r2SCAN+rVV10 run on amorphous SiO2 with 4.1 OH per nm², carrying the product of O-H* + RuCp2 → O-Ru(C5H5)* + CpH, H2 adsorbed, 1.45 nm² cell (remark: one patch of a glass that a learned potential made; the precursor's own reaction is doubtful; the slab has a lower form) finished: μ_cell(after adsorption) − μ_cell(before adsorption), positive for the positive end outward = 0.07 e Å, shift in the adsorption energy due to zero-point vibrations = 0.15 eV, harmonic-limit adsorption entropy at 250 °C, 1 bar = -119 J/(mol K)
r2SCAN+rVV10 run on unsupported (110) nanosheet comprising 6 cationic layers of t-HfO2 (P42/nmc), orientation given for a 3.6 × 3.6 × 5.2 Å bulk cell, each surface carrying 3 adsorbed H2O per 26 Å² (remark: not checked against measurements) finished: out-of-plane distance between metal-ion layers 1 and 2, numbered from each free surface and averaged over the two = 2.522 angstrom, out-of-plane distance between metal-ion layers 2 and 3, numbered from each free surface and averaged over the two = 2.516 angstrom, out-of-plane distance between metal-ion layers 3 and 4, numbered from each free surface and averaged over the two = 2.524 angstrom
rev-vdW-DF2 run on Ta(NtBu)(NEt2)3 adsorbed on Ru(0001), with a full layer of H in fcc hollows, coverage 0.63 per nm², reacted: TaC16H40N4 (with H from the surface, unbound) (remark: not checked against measurements; other products may be lower) finished: adsorption energy with surface reaction, referenced to the gas-phase molecule (exothermic negative) = -1.54 eV
transition-state theory on r2SCAN-D4//PBE0-D3(BJ) run on the gas-phase reaction InEt2(hmds) + H2O → InEt(hmds)(OH) + C2H6, hmds: bis(trimethylsilyl)amido (remark: not checked against measurements; the barrier from the reactants' complex may be much higher) finished: decadic logarithm of the rate per molecule (s⁻¹) at T = 200 °C with 100 Pa of the co-reactant = -2.3, decadic logarithm of the rate per molecule (s⁻¹) at T = 300 °C with 100 Pa of the co-reactant = -1.6, decadic logarithm of the rate per molecule (s⁻¹) at T = 400 °C with 100 Pa of the co-reactant = -1.0